(130)-oriented CsBeScSe3 surface (Cmcm, orthorhombic)
functional: DFT-r2SCAN
ionization energy: 4.95 eV

(010)-oriented FeSbS surface (P2_1/c, monoclinic), no spin
functional: DFT-r2SCAN
ionization energy: 4.80 eV

(011)-oriented Al4SiC4 surface (Pnma, orthorhombic)
functional: r2SCAN+rVV10
ionization energy: 4.29 eV

(121)-oriented orthorhombic gadolinium aluminate surface
functional: DFT-r2SCAN
ionization energy: 6.63 eV

(100)-oriented calcium selenite surface (P2_1/c, monoclinic)
functional: DFT-r2SCAN
ionization energy: 6.26 eV

(121)-oriented Sr2NiNbO6 surface (I4/m, tetragonal)
functional: DFT-r2SCAN
ionization energy: 5.23 eV

(100)-oriented Li3Co3Ti6O16 surface (P2_1, monoclinic)
functional: DFT-r2SCAN
ionization energy: 3.59 eV

(11-20)-oriented LiNbO3-type LiUO3 surface
functional: DFT-r2SCAN
ionization energy: 4.34 eV